Calculated properties

Be-substituted wurtzite ZnO (4 Be replacing Zn, 16 formula units), single quasirandom configuration, fully relaxed at zero pressure
functional: HSE06 on r2SCAN+rVV10 geometries
remark: not checked against measurements; the rock-salt cell is probably only metastable; the rock-salt cell is far from its ideal form; functionals give different forms of the rock-salt cell; the wurtzite cell's phonons weren't tested
E − ERS: -321.1 meV per formula unit

wurtzite CaO with 2 Zn for Ca in 16 formula units, one quasi-random cell, stress-free
functional: GGA-PBEsol
remark: not checked against measurements; the wurtzite cell's phonons weren't tested
E − ERS: 130.5 meV per formula unit

Be-substituted wurtzite CaO (8 Be replacing Ca, 16 formula units), single quasirandom configuration, fully relaxed at zero pressure
functional: GGA-PBEsol
remark: not checked against measurements; the rock-salt cell is probably only metastable; the rock-salt cell is partly reconstructed; the wurtzite cell is probably only metastable; the wurtzite cell's phonons weren't tested
E − ERS: -26.7 meV per formula unit